First-principles data

gas-phase dissociative ionization e⁻ + SnMe(OH)3 → Sn(OH)3 + CH3⁺ + 2 e⁻; B2GP-PLYP-D3(BJ)//ωB97X-D3(BJ) (remark: not checked against measurements); thermodynamic energy threshold E_thr at 0 K 12.66 eV
the gas-phase dissociative electron attachment e⁻ + BH2(NHtBu) → BH(NHtBu)⁻ + H; PBE0-D3(BJ)//ωB97X-D3(BJ) (remark: not checked against measurements); thermodynamic energy threshold E_thr at 0 K 4.48 eV
gas-phase dissociative ionization e⁻ + InH2(tBu) → InH2⁺ + tBu + 2 e⁻; ωB97M-V//ωB97X-D3(BJ) (remark: not checked against measurements); thermodynamic energy threshold E_thr at 0 K 8.87 eV
gas-phase dipolar dissociation e⁻ + CF₃CH₂OH → CF₃⁻ + CH₂OH⁺ + e⁻, parent molecule: 2,2,2-trifluoroethanol; r2SCAN-D4//ωB97X-D3(BJ) (remark: not checked against measurements); thermodynamic energy threshold E_thr at 0 K 9.96 eV
ion-pair production in the gas phase (e + CoOBr₂ → CoBr₂⁺ + O⁻ + e); B2GP-PLYP-D3(BJ)//ωB97X-D3(BJ) (remark: not checked against measurements; a ground state's spin is unsure); thermodynamic energy threshold E_thr at 0 K 9.81 eV
the gas-phase dissociative ionization e⁻ + Sb(OEt)3 → Sb(OEt)2 + OEt⁺ (rearranged) + 2 e⁻; B2GP-PLYP-D3(BJ)//ωB97X-D3(BJ) (remark: not checked against measurements); thermodynamic energy threshold E_thr at 0 K 9.57 eV
CHBr⁺ + Cl + 2e⁻ channel in electron ionization of gaseous CHClBr; ωB97M-V//ωB97X-D3(BJ) (remark: not checked against measurements); thermodynamic energy threshold E_thr at 0 K 12.64 eV
the gas-phase dissociative ionization e⁻ + BeI → Be + I⁺ + 2 e⁻; ωB97M-V//ωB97X-D3(BJ) (remark: not checked against measurements); thermodynamic energy threshold E_thr at 0 K 12.45 eV
gas-phase dissociative electron attachment e⁻ + GaMe(NCO) → Ga(NCO) + CH3⁻; PBE0-D3(BJ)//ωB97X-D3(BJ) (remark: not checked against measurements); thermodynamic energy threshold E_thr at 0 K 1.05 eV
SiHF⁺ + F + 2e⁻ channel in electron ionization of gaseous SiHF₂; B2GP-PLYP-D3(BJ)//ωB97X-D3(BJ) (remark: not checked against measurements); thermodynamic energy threshold E_thr at 0 K 14.57 eV
the gas-phase dissociative electron attachment e⁻ + SiMe3(iBu) → SiMe2(iBu) + CH3⁻; ωB97M-V//ωB97X-D3(BJ) (remark: not checked against measurements); thermodynamic energy threshold E_thr at 0 K 3.95 eV
gas-phase ion-pair formation e⁻ + Hf(CH2SiMe3)Cl3 → HfCl3⁻ + CH2SiMe3⁺ (rearranged) + e⁻; ωB97M-V//ωB97X-D3(BJ) (remark: not checked against measurements); thermodynamic energy threshold E_thr at 0 K 8.59 eV
F atom elimination from NbF₂Cl₃ upon gas-phase electron capture to leave the NbFCl₃⁻ anion; PBE0-D3(BJ)//ωB97X-D3(BJ) (remark: not checked against measurements); thermodynamic energy threshold E_thr at 0 K 2.34 eV
ion-pair production in the gas phase (e + SeHBr → SeH⁺ + Br⁻ + e); ωB97M-V//ωB97X-D3(BJ) (remark: not checked against measurements); thermodynamic energy threshold E_thr at 0 K 8.54 eV
ion-pair production in the gas phase (e + CH₃Cl → CH₂Cl⁺ + H⁻ + e); ωB97M-V//ωB97X-D3(BJ) (remark: not checked against measurements); thermodynamic energy threshold E_thr at 0 K 12.10 eV
gas-phase dissociative ionization e⁻ + MoCl5(NHMe) → MoCl4(NHMe)⁺ + Cl + 2 e⁻; ωB97M-V//ωB97X-D3(BJ) (remark: not checked against measurements); thermodynamic energy threshold E_thr at 0 K 9.92 eV
the gas-phase dissociative ionization e⁻ + In(OMe) → In⁺ + OCH3 + 2 e⁻; r2SCAN-D4//ωB97X-D3(BJ) (remark: not checked against measurements); thermodynamic energy threshold E_thr at 0 K 9.19 eV
gas-phase dissociative electron attachment e⁻ + AlCpH → AlH + Cp⁻; PBE0-D3(BJ)//ωB97X-D3(BJ) (remark: not checked against measurements); thermodynamic energy threshold E_thr at 0 K 0.56 eV
GaCl⁺ + O + 2e⁻ channel in electron ionization of gaseous GaOCl; r2SCAN-D4//ωB97X-D3(BJ) (remark: not checked against measurements); thermodynamic energy threshold E_thr at 0 K 13.08 eV
CBr₂⁺ + Cl + 2e⁻ channel in electron ionization of gaseous CClBr₂; ωB97M-V//ωB97X-D3(BJ) (remark: not checked against measurements); thermodynamic energy threshold E_thr at 0 K 11.77 eV
the gas-phase ion-pair formation e⁻ + Ru(iPrCp)2 → Ru(iPrCp)⁺ + iPrCp⁻ + e⁻; ωB97M-V//ωB97X-D3(BJ) (remark: not checked against measurements); thermodynamic energy threshold E_thr at 0 K 9.76 eV
electron-induced loss of a singly charged oxygen cation from gas-phase Nb(O)H₃ leaving neutral NbH₃ and 2 free electrons; PBE0-D3(BJ)//ωB97X-D3(BJ) (remark: not checked against measurements; a structure keeps a stray imaginary mode); thermodynamic energy threshold E_thr at 0 K 21.54 eV
gas-phase dissociative ionization e⁻ + GeH2Me → GeHMe⁺ + H + 2 e⁻; PBE0-D3(BJ)//ωB97X-D3(BJ) (remark: not checked against measurements); thermodynamic energy threshold E_thr at 0 K 10.66 eV
gas-phase dissociative ionization e⁻ + GeEt2 → GeEt⁺ + C2H5 + 2 e⁻; B2GP-PLYP-D3(BJ)//ωB97X-D3(BJ) (remark: not checked against measurements); thermodynamic energy threshold E_thr at 0 K 9.34 eV